Calculated properties

| Crystal | System | Functional | Remark | Result |
|---|---|---|---|---|
| O vacancy decorated with 2 F atoms near the amorphous Al2O3/amorphous InGaZnO4 interface | within non-crystalline InGaZnO4, 1.6 Å from interface no. 2 | r²SCAN | one site in one model; includes a wider rearrangement of the stack; a lower structure may be missing; not checked against measurements | Eb relative to 2 free F atoms (positive if bound), EF at the VBM of a-InGaZnO4 5.61 eV; total energy gain from adding 2 free F atoms, with the Fermi level in the middle of the gap of amorphous InGaZnO4 7.12 eV; binding energy of 2 F relative to free atoms (positive = bound), with the Fermi level at the conduction band minimum of amorphous InGaZnO4 8.63 eV |
| O vacancy with added 2 F near the interface of orthorhombic Hf0.5Zr0.5O2(100) on amorphous SiO2 | in orthorhombic Hf0.5Zr0.5O2, 0.7 Å from interface 1 | HSE06 | one site in one model; not checked against measurements | binding energy of 2 F relative to free atoms (positive = bound), in charge state 0 before and after 11.43 eV; binding energy (positive if bound) relative to 2 free F atoms (Fermi level at the VBM of orthorhombic Hf0.5Zr0.5O2) 2.12 eV; binding energy (positive if bound) relative to 2 free F atoms (Fermi level at mid-gap of orthorhombic Hf0.5Zr0.5O2) 7.69 eV; binding energy (positive if bound) relative to 2 free F atoms (Fermi level at the CBM of orthorhombic Hf0.5Zr0.5O2) 11.43 eV |
| an O vacancy with added 2 F near the interface of amorphous Al2O3 on amorphous InGaZn4O7 | 5.2 Å into the amorphous Al2O3 from interface 1 | HSE06 | one site in one model; a nearby site is lower; a lower state of another sort isn't counted; includes a wider rearrangement of the stack; a lower structure may be missing; not checked against measurements | Eb relative to 2 free F atoms (positive if bound), EF at the VBM of a-InGaZn4O7 3.91 eV; total energy gain from adding 2 free F atoms, with the Fermi level in the middle of the gap of amorphous InGaZn4O7 6.38 eV; binding energy of 2 F relative to free atoms (positive = bound), with the Fermi level at the conduction band minimum of amorphous InGaZn4O7 8.86 eV |
| O vacancy decorated with 2 F atoms near the amorphous HfO2/amorphous InGaZn4O7 interface | within non-crystalline InGaZn4O7, 6.7 Å from interface no. 1 | r²SCAN | one site in one model; a lower structure may be missing; a nearby site is lower; a lower state of another sort isn't counted; not checked against measurements | Eb relative to 2 free F atoms (positive if bound), EF at the VBM of a-InGaZn4O7 5.57 eV; total energy gain from adding 2 free F atoms, with the Fermi level in the middle of the gap of amorphous InGaZn4O7 6.89 eV; binding energy of 2 F relative to free atoms (positive = bound), with the Fermi level at the conduction band minimum of amorphous InGaZn4O7 8.21 eV |
| complex of one oxygen vacancy and 2 additional fluorine atoms near the boundary between an amorphous Al2O3 film and bixbyite-phase In2O3(001) | within non-crystalline Al2O3, 1.2 Å from interface no. 1 | HISS | one site in one model; a lower structure may be missing; not checked against measurements | binding energy (positive if bound) relative to 2 free F atoms (Fermi level at the VBM of bixbyite In2O3) 2.49 eV; binding energy (positive if bound) relative to 2 free F atoms (Fermi level at mid-gap of bixbyite In2O3) 6.04 eV; binding energy (positive if bound) relative to 2 free F atoms (Fermi level at the CBM of bixbyite In2O3) 9.58 eV |
| O vacancy decorated with 2 F atoms near the amorphous SiO2/amorphous InGaZnO4 interface | within non-crystalline InGaZnO4, 3.3 Å from interface no. 1 | HSE06 | one site in one model; includes a wider rearrangement of the stack; not checked against measurements | binding energy of 2 F relative to free atoms (positive = bound), in charge state 0 before and after 8.96 eV |
| regular Si-Si bond with added 2 F near the interface of SiO2 on Si(001) | within non-crystalline SiO2, 0.2 Å from interface no. 2 | HSE06 | one site in one model; not checked against measurements | binding energy of 2 F relative to free atoms (positive = bound), in charge state 0 before and after 8.83 eV; binding energy (positive if bound) relative to 2 free F atoms (Fermi level at the VBM of Si) 8.83 eV; binding energy (positive if bound) relative to 2 free F atoms (Fermi level at mid-gap of Si) 8.83 eV; binding energy (positive if bound) relative to 2 free F atoms (Fermi level at the CBM of Si) 8.83 eV |
| O vacancy decorated with 2 F atoms near the amorphous HfO2/amorphous In3GaZn2O8 interface | within non-crystalline In3GaZn2O8, 0.5 Å from interface no. 1 | HISS | one site in one model; not checked against measurements | binding energy of 2 F relative to free atoms (positive = bound), in charge state 0 before and after 9.93 eV; binding energy of 2 F relative to free atoms (positive = bound), with the Fermi level at the conduction band minimum of amorphous In3GaZn2O8 9.93 eV |